Simulation summary

Compound & Space group & Case & expt. & Theory & Result \\
\hline
Ge2SSe & Pmn21 & at 1.5 GPa & - & rVV10 & unit-cell edge length a 3.822 Å; lattice parameter b 10.79 Å; c-axis lattice parameter 4.365 Å; crystal density 4.726 g/cc; average nearest-neighbor distance 2.532 Å \\
PdTe2 & P-3m1 & -1% biaxial strain in the (0001) plane & unstrained PdTe2 (CdI2 type, P-3m1): a = 4.036, c = 5.128 Å, density = 8.29 g/cm³ (polycrystal) & PBEsol & unit-cell edge length a 3.998 Å; c-axis lattice parameter 5.134 Å; crystal density 8.447 g/cc; average nearest-neighbor distance 2.689 Å; minimum first-shell coordination distance d$_{min}$ of Pd 2.689 Å; maximum first-shell bond length around palladium 2.689 Å \\
W$_4$Mo$_3$N$_7$ & P$\bar{6}$m2 & - & - & r2SCAN & unit-cell edge length a 2.862 Å; c-axis lattice parameter 20.17 Å; crystal density 13.01 g/cc; average nearest-neighbor distance 2.171 Å; minimum first-shell coordination distance d$_{min}$ of Mo 2.225 Å; maximum first-shell bond length around molybdenum 2.239 Å \\
HfTaTi$_2$O$_8$ & Pmmm & (001)-plane biaxial strain: +0.5% & - & r2SCAN & unit-cell edge length a 3.091 Å; lattice parameter b 6.661 Å; c-axis lattice parameter 6.689 Å; crystal density 7.030 g/cc; average nearest-neighbor distance 2.005 Å; minimum first-shell coordination distance d$_{min}$ of Ti 1.989 Å \\
HfVO4 & Cmmm & +1.5% biaxial strain in the (001) plane & - & PBEsol & unit-cell edge length a 6.625 Å; lattice parameter b 6.688 Å; c-axis lattice parameter 3.044 Å; crystal density 7.226 g/cc; average nearest-neighbor distance 1.965 Å; minimum first-shell coordination distance d$_{min}$ of V 1.942 Å \\
Cu$_2$BiS$_3$ & P2$_1$/c & - & - & PBEsol & unit-cell edge length a 6.812 Å; lattice parameter b 6.583 Å; c-axis lattice parameter 12.84 Å; crystal density 5.705 g/cc; average nearest-neighbor distance 2.263 Å; β (conventional cell) 119.1 ° \\
FeAg & R$\bar{3}$m & - & - & PBE & unit-cell edge length a 2.748 Å; c-axis lattice parameter 13.88 Å; crystal density 8.984 g/cc; average nearest-neighbor distance 2.748 Å; minimum first-shell coordination distance d$_{min}$ of Fe 2.748 Å; maximum first-shell bond length around iron 2.805 Å \\
Pb$_2$SnTiO$_6$ & Pmm2 & (001)-plane biaxial strain: -1.6% & - & PBE & unit-cell edge length a 3.813 Å; lattice parameter b 7.623 Å; c-axis lattice parameter 5.101 Å; crystal density 7.582 g/cc; average nearest-neighbor distance 2.036 Å; minimum first-shell coordination distance d$_{min}$ of Ti 1.742 Å \\
TaMoW$_2$CN$_3$ & P3m1 & - & - & PBE & unit-cell edge length a 2.891 Å; c-axis lattice parameter 11.58 Å; crystal density 13.84 g/cc; average nearest-neighbor distance 2.176 Å \\
Mg$_2$ZnO$_3$ & P$\bar{6}$m2 & uniaxial strain ∥ [1$\bar{1}$00]: +1.2% & - & PBE & unit-cell edge length a 3.540 Å; c-axis lattice parameter 12.88 Å; crystal density 3.885 g/cc; average nearest-neighbor distance 2.034 Å; minimum first-shell coordination distance d$_{min}$ of Mg 2.033 Å; maximum first-shell bond length around magnesium 2.161 Å \\
AlBN$_2$ & P$\bar{4}$m2 & (110)-plane biaxial strain: +1% & - & PBEsol & unit-cell edge length a 2.796 Å; c-axis lattice parameter 4.167 Å; crystal density 3.354 g/cc; average nearest-neighbor distance 1.698 Å; minimum first-shell coordination distance d$_{min}$ of B 1.648 Å; maximum first-shell bond length around boron 1.648 Å \\
MnFeTe$_2$ & P$\bar{3}$m1 & uniaxial strain ∥ [0001]: +0.5% & - & PBE & unit-cell edge length a 4.137 Å; c-axis lattice parameter 5.352 Å; crystal density 7.662 g/cc; average nearest-neighbor distance 2.672 Å; minimum first-shell coordination distance d$_{min}$ of Te 2.670 Å; maximum first-shell bond length around tellurium 2.811 Å \\
GaBP2 & P-4m2 & -1% biaxial strain in the (001) plane & - & PBEsol & unit-cell edge length a 3.438 Å; c-axis lattice parameter 5.165 Å; crystal density 3.876 g/cc; average nearest-neighbor distance 2.093 Å; minimum first-shell coordination distance d$_{min}$ of B 2.028 Å; maximum first-shell bond length around boron 2.028 Å \\
HfZr$_2$Nb$_2$N$_5$ & Immm & (001)-plane biaxial strain: +3% & - & PBEsol & unit-cell edge length a 3.242 Å; lattice parameter b 4.611 Å; c-axis lattice parameter 15.49 Å; crystal density 8.848 g/cc; average nearest-neighbor distance 2.226 Å; minimum first-shell coordination distance d$_{min}$ of Nb 2.199 Å \\
Ba$_2$TiTaO$_6$ & P4/mmm & - & - & PBE & unit-cell edge length a 4.074 Å; c-axis lattice parameter 8.176 Å; crystal density 7.335 g/cc; average nearest-neighbor distance 2.185 Å \\
Sr2HfRuO6 & P4/mmm & - & - & PBE & unit-cell edge length a 5.722 Å; c-axis lattice parameter 4.057 Å; crystal density 6.886 g/cc; average nearest-neighbor distance 2.176 Å; minimum first-shell coordination distance d$_{min}$ of Ru 1.991 Å; maximum first-shell bond length around ruthenium 2.028 Å \\
NbWSi$_4$ & Amm2 & (010)-plane biaxial strain: +0.75% & - & PBE & unit-cell edge length a 4.169 Å; lattice parameter b 3.269 Å; c-axis lattice parameter 12.86 Å; crystal density 7.376 g/cc; average nearest-neighbor distance 2.640 Å; minimum first-shell coordination distance d$_{min}$ of Nb 2.701 Å \\
Zn2SO & Cm & - & - & PBEsol & unit-cell edge length a 6.105 Å; lattice parameter b 10.43 Å; c-axis lattice parameter 5.704 Å; crystal density 4.905 g/cc; average nearest-neighbor distance 2.063 Å; β (conventional cell) 90.00 ° \\
AlBNAs & P-6m2 & - & - & PBE+D3(BJ) & unit-cell edge length a 3.253 Å; c-axis lattice parameter 6.506 Å; crystal density 3.528 g/cc; average nearest-neighbor distance 1.878 Å; minimum first-shell coordination distance d$_{min}$ of As 1.878 Å; maximum first-shell bond length around arsenic 1.878 Å \\
CuGaO$_2$ & Cmc2$_1$ & (001)-plane biaxial strain: -1.5% & unstrained CuGaO2 (R-3m): density = 6.034 g/cm³ (X-ray) & rev-vdW-DF2 & unit-cell edge length a 3.177 Å; lattice parameter b 5.503 Å; c-axis lattice parameter 11.00 Å; crystal density 5.708 g/cc; average nearest-neighbor distance 1.903 Å; minimum first-shell coordination distance d$_{min}$ of O 1.824 Å \\
GaB$_3$N$_3$P & Pmm2 & - & - & PBE+D3(BJ) & unit-cell edge length a 2.807 Å; lattice parameter b 6.675 Å; c-axis lattice parameter 5.043 Å; crystal density 3.078 g/cc; average nearest-neighbor distance 1.553 Å \\
tetragonal BaTiO3 & P4mm & -1% uniaxial strain along [001] & unstrained BaTiO3 (P4mm): density = 5.9 g/cm³; unstrained BaTiO3 (tetragonal, P4mm): a = 3.98, c = 4.018 Å & PBE & unit-cell edge length a 4.005 Å; c-axis lattice parameter 4.185 Å; crystal density 5.769 g/cc; average nearest-neighbor distance 2.096 Å; minimum first-shell coordination distance d$_{min}$ of O 1.820 Å; maximum first-shell bond length around oxygen 2.011 Å \\
SnMoSe$_4$ & P$\bar{3}$m1 & - & - & PBE+D3(BJ) & unit-cell edge length a 3.506 Å; c-axis lattice parameter 24.84 Å; crystal density 6.663 g/cc; average nearest-neighbor distance 2.646 Å \\
Ba3V2Si4O14 & C2 & - & - & PBE+U & unit-cell edge length a 14.79 Å; lattice parameter b 8.066 Å; c-axis lattice parameter 5.366 Å; β (conventional cell) 91.80 ° \\